Calculated properties

formula & symmetry & system & theory & result & measured \\
\hline
HfCr8B12 & Immm, No. 71 & - & DFT (PBE) & lattice parameter a 2.974 Å; length of lattice vector b 3.000 Å; lattice constant c 39.44 Å & - \\
hexagonal InN & - & under uniaxial strain of +0.8% in the [0001] direction & DFT (PBEsol) & lattice parameter a 3.524 Å; lattice constant c 5.752 Å; D_calc 6.915 g cm⁻³; mean NN distance 2.155 Å; shortest In–neighbor distance in the first coordination shell 2.155 Å; longest In–X distance (X = first-shell neighbor) 2.166 Å & unstrained InN (P63mc): density 6.88 g/cm³; unstrained InN (hexagonal, P63mc): a = 3.54, c = 5.705 Å \\